Computed values

When the (11-20) surface plane of C2Si (P3m1) (t_film = 7.4 Å) is calculated with LDA, the work function is 5.13 eV. When a two-dimensional (2D) nanosheet of MnC2O6 (P21/c) (number of layers: 1) is calculated with PBE+D3(BJ), the nearest-neighbor distance averaged over all atoms is 1.361 Å, the z_max − z_min of the atomic positions is 2.633 Å, the lattice parameter a is 6.791 Å and the lattice parameter b is 7.734 Å. When a neutral missing oxygen atom (next to 1 Hf and 1 Ti) in Ba3HfTi2O9 (Cmm2) (vs. pure elements, 30 atoms/cell) is calculated with PBEsol, the defect formation enthalpy ΔHf is 6.12 eV. We ran r2SCAN+D3(BJ) on HfSnS4 (P2/m) and found that its calculated band gap is 0.33 eV. When the (100) surface plane of Ga3NSb2 (I-4m2) (t_film = 7.8 Å) is calculated with r2SCAN, the surface energy γ is 0.21 J m⁻². We ran PBE on a neutral native tin interstitial in wurtzite SnC (supercell of 36 atoms) and found that its maximum atomic displacement in the host lattice is 1.048 Å. When Hf4CN (Cmmm) is calculated with PBE, the density of states within about 0.2 eV of the Fermi energy is 0.466 states/eV per atom. When the (110) surface plane of AuIn (P4/mmm) (t_film = 13.0 Å) is calculated with revPBE+D3(BJ) (remark: doubtful: it includes the strain energy of another functional's geometry), the surface energy γ is 0.97 J m⁻².